Crystal & Symmetry & Case & Method & Remark & Result \\
\hline
germanium & Fd3̄m, #227 & ordered alloy with Al substituting for 1 of 16 Ge atoms, Ge₁₅Al (F4̄3m), uncharged cell, stretched in the [111] direction with all other strains free to relax & r²SCAN & - & transverse strain (along [1-10], at 15% tensile strain) -1.8 %; transverse strain (along [1-10], at 17.5% tensile strain) -1.8 %; transverse strain (along [1-10], at 18.6% tensile strain) -2.0 %; transverse strain (along [1-10], at 20% tensile strain) -2.0 %; transverse strain (along [1-10], at 22.5% tensile strain) -2.4 % \\
NH₃ on Al/Cu-terminated η2-CuAl(001) (axis setting b < c < a) & - & - & detailed balance with unit sticking on RPBE//rev-vdW-DF2 & the same calculation in rev-vdW-DF2 missed its lab check on binding energies & log10 of the desorption rate constant in s⁻¹ (200 °C) 8.5; log10 of the desorption rate constant in s⁻¹ (300 °C) 9.7; log10 of the desorption rate constant in s⁻¹ (400 °C) 10.5 \\
clean InAs(001) with the β2(2×4) reconstruction & - & reaction H2O(g) → OH* + H* (dissociative adsorption) at the two atoms of one dimer (bare As and bare As), top-dimer site, 2.96 nm² simulation cell & RPBE//r2SCAN+rVV10 & not checked against measurements; the adsorbed state is at another site & adsorption energy before reaction (negative if bound) -0.28 eV \\
gas-phase reaction Ta(CH₃)₃ClI + HI → Ta(CH₃)₃I₂ + HCl & - & - & transition-state theory with Eckart tunneling on ωB97M-V//ωB97X-D3(BJ) & this method missed its lab check on rates & log10 of the rate constant in cm³ molecule⁻¹ s⁻¹ (100 °C, high-pressure limit) -23.6; log10 of the rate constant in cm³ molecule⁻¹ s⁻¹ (200 °C, high-pressure limit) -21.5; log10 of the rate constant in cm³ molecule⁻¹ s⁻¹ (300 °C, high-pressure limit) -20.1; log10 of the rate constant in cm³ molecule⁻¹ s⁻¹ (400 °C, high-pressure limit) -19.1 \\
alpha-alumina & R3̄c, #167 & carbon on the oxygen site paired with silicon on the aluminum site, charge +1, spin 1, about C1 symmetry, nucleus: O with 4 Al at 1.85 to 2.03 Å, 2.58 Å from the atom with the most spin & r2SCAN on HSE06 geometries & in a test radical the isotropic part was over 25% off the all-electron value & isotropic ¹⁷O hyperfine coupling a -19.5 MHz; axial ¹⁷O hyperfine coupling b (A∥ = a + 2b) -6.11 MHz \\
the reaction TaBr5* → TaBr4* + Br* on Si-terminated TaSi2(10-12) precovered with 6.5 Br per nm² & - & 1.53 nm² cell & harmonic transition-state theory on RPBE//rev-vdW-DF2 & only an estimate, as no saddle converged; may be too fast, as any rise to the separated fragments isn't counted & log10 of the reaction probability per collision from the gas (300 °C, if the layer doesn't block it) -22.9 \\
reaction MoH2Cp2* → MoHCp2* + H* on Si-terminated Mo5Si3(110) & - & - & harmonic transition-state theory on rev-vdW-DF2 & this method missed its lab check on barriers & log10 of the forward rate constant in s⁻¹ (200 °C) 11.7; log10 of the forward rate constant in s⁻¹ (300 °C) 12.1; log10 of the forward rate constant in s⁻¹ (400 °C) 12.4; log10 of the backward rate constant in s⁻¹ (300 °C, per site at unit coverages) 4.8; log10 of the reaction probability per collision from the gas (300 °C) 0.0 \\
amorphous La₂O₃ with one added Ca atom & - & charge state +2, averaged over cells & r²SCAN & a learned potential made the glass & Bader charge of Ca (at the transition state of migration) 1.52 e; net spin moment (at the transition state of migration) 0.0 μB; distance from Ca to its nearest atom (at the transition state of migration) 2.20 Å; strain energy of the glass (at the transition state of migration) 3.68 eV \\
wurtzite GaN & P63mc & Ca on Ga's site next to Ge on Ga's site, charge +1, spin 1/2, about C1 symmetry, nucleus: Ga with 4 N at 1.93 to 1.95 Å, 3.37 Å from the atom with the most spin & DD-PBE0 on HSE06 geometries & - & quadrupole coupling eQVzz/h of ⁶⁹Ga -3.89 MHz; net spin on the atom (in its Voronoi cell) -0.002 electrons \\
a free-standing (110) film of 8 cation layers cut from monoclinic (P21/c) Hf0.5Zr0.5O2 & - & Hf and Zr in alternate planes, with 1 × (3 O replaced by 2 N) on each face per 38 Å² cell & r2SCAN on r2SCAN+rVV10 geometries & not checked against measurements & surface energy (mean of both faces, relative to the crystal and free NH3 and H2O at 0 K) 3.65 J/m2; energy relative to the bulk monoclinic (P21/c) phase and free NH3 and H2O at 0 K 1087.8 meV per cation; energy of the crystal that it was cut from relative to the bulk monoclinic (P21/c) phase 0.3 meV per cation; energy change from the bare film (per 3 O replaced by 2 N, taking up NH3 and giving off H2O, negative if favorable) 4.943 eV; magnitude of the difference between its faces' vacuum levels 0.31 eV \\
amorphous In-Ga-Zn oxide (In:Ga:Zn = 3:1:2) & - & O atom (neighbours Ga at 1.82 Å (which has 4 O), Zn at 2.00 Å (3 O), In at 2.11 Å (5 O), Zn at 2.24 Å (6 O); 2.41 Å from the defect) at an O vacancy holding one H (charge -1; as H on metal; the missing O was bonded to 1 In and 2 Zn; nearest metals Zn at 1.8 Å, In at 1.9 Å, Zn at 1.9 Å, In at 3.1 Å and Ga at 3.5 Å) & LAK on r2SCAN geometries & such values missed their lab check; a learned potential made the glass; it may ionize in a larger cell; metals trap two of the electrons, and in HSE06 such forms are almost never as stable as charge +1; the sign means little, as η is near 1 & quadrupole coupling C_Q of ¹⁷O 2.05 MHz; field-gradient asymmetry η 0.90 \\
CH₃CH₂OH* → CH₃CHOH* + H* on Ru(0001) at a MeCp precoverage of 1.9 nm⁻² & - & surface cell area 1.59 nm² & optB88-vdW//rev-vdW-DF2 & the same calculation in rev-vdW-DF2 missed its lab check on clean surfaces' barriers; any barrier to entering the layer is left out & energy of the transition state relative to the gas-phase reactant 0.17 eV \\
iridium oxide & P4₂/mnm, #136 & bismuth on the oxygen site & r²SCAN & not checked against measurements & solution energy (against bulk Bi and O2) 9.04 eV \\
hexagonal wurtzite ZnO(0001) slab between the Ta-terminated (111) surfaces of two TaC electrodes shorted together & - & 8 cation layers thick, rock-salt TaC strained to match the film, single domain & PBEsol on r2SCAN+rVV10 geometries & not checked against measurements; an interface reacted; sensitive to the k-mesh; carriers spilled into the film in r2SCAN+rVV10, so barriers and fields reflect a pinned band edge, not the interface & out-of-plane electric field in the film (negative if it opposes the polarization) 4.1 MV/cm \\
amorphous 2:1:3 indium-gallium-zinc oxide & - & In atom (bonded to 6 O; 3.76 Å from the defect) at interstitial H (charge +1; as a hydroxyl; nearest metals Zn at 2.2 Å, Zn at 2.4 Å, Zn at 2.4 Å, Zn at 2.5 Å and Zn at 3.2 Å) & LAK on r2SCAN geometries & such values missed their lab check, which had only other elements; a learned potential made the glass; includes a lasting rearrangement of the glass & quadrupole coupling C_Q of ¹¹⁵In -371 MHz \\
amorphous In-Zn oxide (In:Zn = 5:1) & - & In atom (bonded to 6 O; 2.73 Å from the defect) at interstitial H (charge -1; as a hydroxyl; nearest metals In at 2.6 Å, In at 2.7 Å, In at 2.7 Å, In at 3.0 Å and In at 3.1 Å) & HSE06 on r2SCAN geometries & such values missed their lab check, which had only other elements; a learned potential made the glass; it may ionize in a larger cell; metals trap two of the electrons, and in HSE06 such forms are almost never as stable as charge +1; includes a lasting rearrangement of the glass & quadrupole coupling C_Q of ¹¹⁵In -161 MHz \\
regular Al–O bond, near-interface, Al₂O₃ on In₀.₅Ga₀.₅As(001) with As termination & - & 1.0 Å into the amorphous Al2O3 from interface 1, the upper As-terminated (001) face of In0.5Ga0.5As against Al2O3, total charge 0, reaction: Al-O + NH3 → Al-NH2 + H-O & r2SCAN+rVV10 & one path at one site in one model; the bonds that change differ from those named; an end point may not be fully relaxed; not checked against measurements & forward barrier 2.82 eV \\
H-decorated O vacancy close to the interface of HfO₂ on Si(001) & - & 2.7 Å deep in a-HfO₂ from interface 1 (top (001) surface of Si) & HISS & one site in one model; a nearby site is lower; a lower state of another sort isn't counted; a lower structure may be missing; not checked against measurements & binding energy (positive if bound) relative to a free H atom (Fermi level at mid-gap of Si) 2.53 eV; binding energy (positive if bound) relative to a free H atom (Fermi level at the CBM of Si) 3.23 eV \\
ZrSiO4 & I41/amd & La on Zr's site next to interstitial H, charge +1, spin 1/2, about C1 symmetry, nucleus: La with 8 O at 2.29 to 2.58 Å, part of the defect, 2.58 Å from the atom with the most spin & HSE & this charge is never the stable one; the isotropic part lacks core polarization & principal ¹³⁹La hyperfine value (smallest in size) -27.2 MHz; principal ¹³⁹La hyperfine value (middle in size) -28.9 MHz; principal ¹³⁹La hyperfine value (largest in size) 33.4 MHz \\
single Ir atom adsorbed on the pristine β-Mo₂N(001) surface & - & - & RPBE & the same calculation in r2SCAN+rVV10 missed its lab check on barriers; the adatom is metastable, as it's lower once it enters or rearranges the surface & hopping diffusion barrier in the easiest direction 1.446 eV; hopping diffusion barrier in the second easiest direction 1.451 eV \\
copper on Si sites in the B20 CoSi(001) / Ti-terminated TiN(111) coincidence interface & - & solute coverage 1 atom per 1.15 nm², 6:15 coincidence cell, 0° rotation, TiN strained 1.5% and -2.4% & r²SCAN & not checked against measurements; an idealized interface, with no sites tried inside the TiN; r2SCAN probably overstates its magnetism; the host has moments that may be an artifact; the interface was relaxed in a higher electronic state & segregation energy from a substitutional site in bulk CoSi (negative if bound) (most stable site) -0.71 eV \\
reconstructed bare β-Si₃N₄(0001) & - & one impact of a neutral 5 eV Cl atom, normal incidence, impact parameters 1.78 Å to N (0.8 Å deep) and 0.46 Å to Si (1.9 Å deep), slab at 0 K, depth measured from the topmost host atom, positive inward & r2SCAN molecular dynamics & one trajectory, not a mean & distance from the projectile to its nearest atom (at 1.3 fs) 3.41 Å; distance from the projectile to its nearest atom (at 12.9 fs) 2.89 Å; distance from the projectile to its nearest atom (at 24.1 fs) 2.43 Å; distance from the projectile to its nearest atom (at 35.8 fs) 2.10 Å; distance from the projectile to its nearest atom (at 47.1 fs) 1.84 Å; distance from the projectile to its nearest atom (at 61.1 fs) 2.21 Å \\
the reaction CHCHCCCHCHCC* + O* → CCHCCCHCHCC* + OH* on Rh(100) & - & - & harmonic transition-state theory on rev-vdW-DF2 & this method missed its lab check on barriers & log10 of the forward rate constant in s⁻¹ (200 °C, per site at unit coverages) 0.3; log10 of the forward rate constant in s⁻¹ (300 °C, per site at unit coverages) 2.4; log10 of the forward rate constant in s⁻¹ (400 °C, per site at unit coverages) 4.0; log10 of the backward rate constant in s⁻¹ (300 °C, per site at unit coverages) 3.0 \\
a 3-atom Mn cluster on bare MgO(100) & - & unreacted with the surface & rev-vdW-DF2 & the same calculation in r2SCAN+rVV10 missed its lab check & energy of the heaped or upright form less the flat-lying form -0.40 eV \\